Calculated properties

With r²SCAN on r²SCAN+rVV10 geometries, we obtain for a surface O atom (bonded to H and 2 Al, and to Al of the adsorbate; level with the adsorbate-free surface's top heavy atom; one of 2 alike) beside the adsorbed product of the step O-H* + Al(OiPr)3 → O-Al(OiPr)2* + iPrOH on hydroxylated alpha-phase Al$_2$O$_3$ (0001) with 15.3 × 10¹⁴ bridging OH groups per cm² (adsorption density 0.73 nm⁻²) (remark: the product may have lower forms) a Bader charge of O (ground state) of -1.52 e, a Bader charge of O (with the core hole, counting its charge) of -0.93 e and a range of the initial-state O 1s shifts over the like atoms (highest less lowest) of 0.30 eV.
With r²SCAN on r²SCAN+rVV10 geometries, we obtain for a surface O atom (bonded to H and In, and to Si of the adsorbate; 0.8 Å above the adsorbate-free surface's top heavy atom) beside the adsorbed product of the step O-H* + Si2Cl6 → O-Si(SiCl3)Cl2* + HCl (SiCl3 = trichlorosilyl) on hydroxylated (111) surface of bixbyite-type In$_2$O$_3$ with a bridging OH coverage of 3.4 nm⁻² (adsorption density 0.56 nm⁻²) (remark: the product may have lower forms) a Bader charge of O (ground state) of -1.39 e and a Bader charge of O (with the core hole, counting its charge) of -1.06 e.
With DFT-r2SCAN, we obtain for the Si$_{Y}$-F$_{O}$ complex in cubic Y$_2$O$_3$ [No. 206] (charge state -2, at the Y site coordinated by 6 O at 2.25–2.33 Å) a Bader charge of O (one atom 5.7 Å from the defect's centre) of -1.46 e.
With DFT-r2SCAN, we obtain for an O atom (bonded to 3 Hf at 1.98 to 2.17 Å; 3.7 Å from the defect's centre; 4.4 Å into the monoclinic HfO2(010) from the electrode's outer plane) at C on O's site (1.3 Å outside the electrode's outer plane) in a stack of monoclinic HfO$_2$(010) film contacted on both sides by Pt(111) (remark: one small model of the interface; atoms move off their sites) a Bader charge of O (ground state) of -1.32 e and a gain of electrons on the atom with a core hole (in the bands within about 1 eV of the Fermi level) of 0.00.
With r²SCAN on r²SCAN+rVV10 geometries, we obtain for a surface O atom (bonded to Zn, and to Si of the adsorbate; 0.1 Å above the adsorbate-free surface's top heavy atom) beside the adsorbed product of the step O-H* + SiH(NMe2)3 → O-SiH(NMe2)2* + HNMe2 on (0001)-oriented wurtzite-phase ZnO, surface-hydroxylated to 5.6 bridging OH groups/nm² (adsorption density 0.92 nm⁻²) (remark: the slab has an unscreened polarization field; the product may have lower forms) a Bader charge of O (ground state) of -1.51 e and a Bader charge of O (with the core hole, counting its charge) of -0.90 e.
With r²SCAN on r²SCAN+rVV10 geometries, we obtain for an O atom (in C2H4O; bonded to C, and to Si of the surface) of reacted MeCHO (turned into C3H7O (with CH3 from the slab, on Si)) on amorphous SiO$_2$ slab with 2.1 –OSiMe3/nm² and 2.1 OH/nm² on its surface (adsorption density 0.69 nm⁻²) (remark: one small patch, and a learned potential made the glass; the surface is metastable, as it has a lower form; other products may be lower) a Bader charge of O (ground state) of -1.40 e, a Bader charge of O (with the core hole, counting its charge) of -0.80 e and an adsorbate's gain of Bader electrons with the core hole (which overstates the charge transfer) of 0.33.
With DFT-r2SCAN, we obtain for K on Sn's site next to Y on Sn's site in alpha-SnO [P4/nmm] (charge 0, atom: O with 2 Sn at 2.14 to 2.15 Å, 1 Y at 2.15 Å and 1 K at 2.65 Å, 2.1 Å from the defect) a Bader charge of O (ground state) of -1.34 e and a change in the Bader charge of O (from the perfect crystal) of -0.02 e.
With r²SCAN on r²SCAN+rVV10 geometries, we obtain for an O atom (bonded to N) of intact adsorbed N2O on bare (101) surface of anatase TiO$_2$ (adsorption density 0.86 nm⁻²) (remark: less sure, as electrons probably drifted into a level that the hole pulls down) a Bader charge of O (with the core hole, counting its charge) of -0.21 e and an adsorbate's gain of Bader electrons with the core hole (which overstates the charge transfer) of 0.20.
Calculations on an O atom (bonded to C) of intact adsorbed CO on clean ($\bar{1}$11) face of HfO$_2$ in the monoclinic phase (adsorption density 0.76 nm⁻²) with r²SCAN on r²SCAN+rVV10 geometries (remark: less sure, as electrons probably drifted into a level that the hole pulls down) yield a Bader charge of O (with the core hole, counting its charge) of -0.64 e and an adsorbate's gain of Bader electrons with the core hole (which overstates the charge transfer) of 0.51.
Calculations on a surface O atom (bonded to 2 Ga, and to Si of the adsorbate; level with the adsorbate-free surface's top heavy atom) beside reacted SiH2I2 (split into SiH2 (on O) and 2 × I (on Ga)) on bare (010) β-Ga$_2$O$_3$ (adsorption density 0.73 nm⁻²) with r²SCAN on r²SCAN+rVV10 geometries (remark: the surface is metastable, as it has a lower form; other products may be lower) yield a Bader charge of O (ground state) of -1.46 e and a Bader charge of O (with the core hole, counting its charge) of -0.88 e.
With r²SCAN on r²SCAN+rVV10 geometries, we obtain for an O atom (in C12H10Co2O6; bonded to C; one of 4 alike) of reacted dicobalt hexacarbonyl tert-butylacetylene (rearranged) on bare monoclinic ZrO2(-111) (coverage 0.75 per nm²) (remark: other products may be lower; less sure, as electrons probably drifted into a level that the hole pulls down) a Bader charge of O (with the core hole, counting its charge) of -0.69 e and an adsorbate's gain of Bader electrons with the core hole (which overstates the charge transfer) of 0.20.
Calculations on Si on La's site next to a vacancy of O in hexagonal La2O3 [P-3m1] (charge +3, on the O site with 6 La at 2.73 Å and the O site with 4 La at 2.37 to 2.45 Å, atom: O with 1 Si at 1.66 Å and 3 La at 2.57 to 3.16 Å, 1.7 Å from the defect) with DFT-r2SCAN yield a Bader charge of O (ground state) of -1.57 e and a change in the Bader charge of O (from the perfect crystal) of -0.21 e.
With DFT-r2SCAN, we obtain for an O atom (bonded to 2 Hf at 2.13 to 2.22 Å and 2 Zr at 2.15 to 2.24 Å; 2.2 Å from the defect's centre; 3.9 Å into the orthorhombic Hf0.5Zr0.5O2 from the electrode's outer plane that the polarization points towards) at an O vacancy (4.4 Å into the orthorhombic Hf0.5Zr0.5O2 from the electrode's outer plane that the polarization points towards) in a stack of orthorhombic Hf0.5Zr0.5O2 between TiN(111) electrodes (remark: one small model of the interface; the stack's own moments are left out) a Bader charge of O (ground state) of -1.42 e.
With r²SCAN on r²SCAN+rVV10 geometries, we obtain for an O atom (bonded to C; O-C 1.13 Å) of intact adsorbed Mo(CO)6 on bare (0001) β-Si$_3$N$_4$ (adsorption density 0.67 nm⁻²) (remark: the surface is metastable, as it has a lower form; at best metastable, as a reacted form is lower) a Bader charge of O (ground state) of -1.10 e.
Calculations on a surface O atom (bonded to Ga and In, and to Hf of the adsorbate; 0.4 Å below the adsorbate-free surface's top heavy atom) beside reacted Hf(NEtMe)4 (turned into C12H33HfN4 (with H from the slab, on Ga and O)) on OH-terminated amorphous InGaZnO$_4$ (6.9 OH nm⁻²) (adsorption density 0.43 nm⁻²) with r²SCAN on r²SCAN+rVV10 geometries (remark: one small patch, and a learned potential made the glass; the surface is metastable, as it has a lower form; other products may be lower) yield a Bader charge of O (ground state) of -1.29 e and a Bader charge of O (with the core hole, counting its charge) of -0.79 e.
With DFT-r2SCAN, we obtain for an O atom (bonded to 1 H at 1.01 Å, 1 Ti at 2.05 Å and 2 Hf at 2.33 to 2.34 Å; bonded to the added H; 2.2 Å into the monoclinic HfO2(010) from the electrode's outer plane) at H on O's site (2.0 Å into the monoclinic HfO2(010) from the electrode's outer plane) in a stack of monoclinic HfO2(010) between TiN(001) electrodes with 7.5 more O per nm² (remark: one small model of the interface; includes a wider rearrangement of the stack; atoms move off their sites) a Bader charge of O (ground state) of -1.31 e and a gain of electrons on the atom with a core hole (in the bands within about 1 eV of the Fermi level) of 0.00.
Calculations on B on Mg's site next to a vacancy of O in MgO [Fm-3m] (charge +1) with DFT-r2SCAN yield a Bader charge of O (mean over 2 atoms 2.0 Å from the defect's centre) of -1.68 e, a Bader charge of Mg (mean over 2 atoms 2.1 Å from the defect's centre) of 1.65 e, a Bader charge of Mg (mean over 2 atoms 2.5 Å from the defect's centre) of 1.66 e, a Bader charge of O (one atom 2.7 Å from the defect's centre) of -1.66 e, a Bader charge of O (mean over 2 atoms 2.9 Å from the defect's centre) of -1.63 e and a Bader charge of Mg (one atom 3.0 Å from the defect's centre) of 1.65 e.
With DFT-r2SCAN, we obtain for one additional O atom incorporated in an amorphous Ni$_{50}$Zr$_{50}$ matrix (in one cell, at the highest saddle of the easiest endless path, with nearby atoms Ni 1.92, Zr 2.05, Zr 2.09, Zr 2.45 Å away) (remark: a learned potential made the glass) a Bader charge of O of -1.33 e, a rough partial volume of O of 6.5 Å³ and a largest displacement of a host atom (one of Ni) of 0.66 Å.
With r²SCAN on r²SCAN+rVV10 geometries, we obtain for an O atom (bonded to H and C; accepting an H bond from N, donating an H bond to O) of intact adsorbed hexafluoroacetylacetone (enol) on TiN(111) with a complete NH monolayer at the would-be N positions (adsorption density 1.08 nm⁻²) (remark: an idealized termination; a bond of the surface opens) a Bader charge of O (ground state) of -1.22 e, a Bader charge of O (with the core hole, counting its charge) of -0.76 e and an adsorbate's gain of Bader electrons with the core hole (which overstates the charge transfer) of 0.48.
With r²SCAN on r²SCAN+rVV10 geometries, we obtain for an O atom (bonded to C and Ir, and to Ir of the surface; one of 3 alike) of intact adsorbed Ir(acac)3 on pristine iridium (111) substrate (adsorption density 0.63 nm⁻²) a Bader charge of O (ground state) of -1.00 e, a Bader charge of O (with the core hole, counting its charge) of -0.67 e, an adsorbate's gain of Bader electrons with the core hole (which overstates the charge transfer) of 0.75 and a range of the initial-state O 1s shifts over the like atoms (highest less lowest) of 0.19 eV.
With r²SCAN on r²SCAN+rVV10 geometries, we obtain for a surface O atom (bonded to Ta; accepting an H bond from N; 0.4 Å below the adsorbate-free surface's top heavy atom) beside the adsorbed product of the step O-Zr(NMe2)3* + H2O → O-Zr(NMe2)2(OH)* + HNMe2 (earlier: Zr(NMe2)4 binds at O-H and loses NMe2 as HNMe2) on OH-terminated amorphous Ta$_2$O$_5$ (4.7 OH nm⁻²) (adsorption density 0.79 nm⁻²) (remark: one small patch, and a learned potential made the glass; the surface is metastable, as it has a lower form; one NMe2 had taken a further hydrogen beforehand, which the equation doesn't show; the product may have lower forms) a Bader charge of O (ground state) of -1.02 e and a Bader charge of O (with the core hole, counting its charge) of -0.61 e.